{"formula": "ordered Ga0.2Al0.8P (11-20) surface", "sg": "R3m", "case": "3.9 Å thick layer", "xc": "PET-OMAD-S (machine-learned potential)", "surface energy γ [J m⁻²]": 0.8}
{"formula": "RhSi (001) surface", "sg": "P2_1/c", "case": "5.1 Å thick layer", "xc": "RPBE", "WF [eV]": 4.4}
{"formula": "ordered Al0.5In0.5N", "sg": "R-3m", "xc": "MACE-MPA-0 (machine-learned potential)", "formation energy per atom [eV atom⁻¹]": -0.4}
{"formula": "Ti2Ni2Cu2Al9", "sg": "P3m1", "xc": "DFT (LDA)", "density of states within about 0.4 eV of the Fermi energy [states/eV per atom]": 0.468}
{"formula": "MgZn3S4", "sg": "P3m1", "case": "As substituting for S (site 2 of 4), 6.25% As", "xc": "revPBE+D3(BJ)", "remark": "doubtful: the moment doesn't fit the electron count, so bands are partly filled on this k-mesh", "net spin magnetic moment per cell [μB]": 0.567, "max. atomic spin moment ms [μB]": 0.131}
{"formula": "Cd3ZnTe2Se2", "sg": "Cmm2", "xc": "MACE-MPA-0+D3(BJ) (machine-learned potential)", "atomic volume [Å³ per atom]": 30}
{"formula": "NiAs-type SnCu (10-10) surface", "case": "3.6 Å thick layer", "xc": "DFT-PBEsol", "remark": "doubtful", "density of states within about 0.2 eV of the Fermi energy [states/eV per atom]": 0.500}
{"formula": "dhcp Pd", "sg": "P63/mmc", "case": "(0001) surface, 11.3 Å film", "xc": "DFT-PBE", "surface energy γ [J m⁻²]": 1.3, "experiment": "Pd (fcc, Fm-3m): mean surface energy 2.1 J/m²"}
{"formula": "Ca2N (11-20) surface", "sg": "R-3m", "case": "8.9 Å thick layer", "xc": "DFT-r2SCAN", "surface energy γ [J m⁻²]": 0.9}
{"formula": "CoPdSi2", "sg": "P2_1", "xc": "MACE-MPA-0 (machine-learned potential)", "incompressibility [GPa]": 197}
{"formula": "InGa2AsSb2 (11-20) surface", "sg": "P3m1", "case": "6.6 Å thick layer", "xc": "DFT-PBE", "conduction band minimum below the vacuum level [eV]": 4.4}
{"formula": "MoVS4", "sg": "P-3m1", "case": "neutral V vacancy, 48-atom cell, from the pure elements", "xc": "PBE+D3(BJ)", "E_form [eV]": 5.3}